free-standing (111) slab of polar orthorhombic (Pca21) HfO$_2$ with 5 cation layers, polar axis c, bare
functional: r2SCAN+rVV10
remark: not checked against measurements
interlayer separation Δz between cation planes 1 and 2 (plane 1 at the positive polar surface): 2.943 Å
interlayer separation Δz between cation planes 2 and 3 (plane 1 at the positive polar surface): 2.956 Å
interlayer separation Δz between cation planes 3 and 4 (plane 1 at the positive polar surface): 2.955 Å
interlayer separation Δz between cation planes 4 and 5 (plane 1 at the positive polar surface): 2.942 Å

m-ZrO$_2$ (-101) slab in vacuum (P21/c, 8 cation layers), with 1 × (O replaced by 2 F) on each face per 35 Å² cell
functional: r2SCAN+rVV10
remark: not checked against measurements
distance between cation planes 1 and 2, counting inward from the surface (average of top and bottom faces): 1.857 Å
distance between cation planes 2 and 3, counting inward from the surface (average of top and bottom faces): 2.064 Å
distance between cation planes 3 and 4, counting inward from the surface (average of top and bottom faces): 1.996 Å
distance between cation planes 4 and 5, counting inward from the surface (average of top and bottom faces): 1.988 Å

free-standing (101) slab of polar orthorhombic (Pca21) Hf$_{0.5}$Zr$_{0.5}$O$_2$ with 8 cation layers, polar axis c, Hf and Zr in alternate planes, in-plane lattice relaxed, with areas as cut, with 1 × (OH⁻ added on the positive face and H⁺ added on the negative face) per 37 Å² cell
functional: r2SCAN+rVV10
remark: not checked against measurements
interlayer separation Δz between cation planes 1 and 2 (plane 1 at the positive polar surface): 1.654 Å
interlayer separation Δz between cation planes 2 and 3 (plane 1 at the positive polar surface): 1.844 Å
interlayer separation Δz between cation planes 3 and 4 (plane 1 at the positive polar surface): 1.822 Å
interlayer separation Δz between cation planes 4 and 5 (plane 1 at the positive polar surface): 1.850 Å
interlayer separation Δz between cation planes 5 and 6 (plane 1 at the positive polar surface): 1.795 Å
interlayer separation Δz between cation planes 6 and 7 (plane 1 at the positive polar surface): 1.929 Å